Calculated properties

Formula & Symmetry & Theory & Remark & Top optical phonon [cm-1] \\
\hline
RhPt$_{2}$Pd$_{8}$ & C2/m & PET-OMat-S (machine-learned potential) & without LO-TO splitting & 201 \\
Zr3MoAl2N2 & P3m1 & PET-OMat-S (machine-learned potential) & without LO-TO splitting & 526 \\
BaAgSn & P4/nmm & SevenNet-l3i5 (machine-learned potential) & without LO-TO splitting & 106 \\
CsAgSnCl$_{6}$ & P312 & r²SCAN & without LO-TO splitting & 296 \\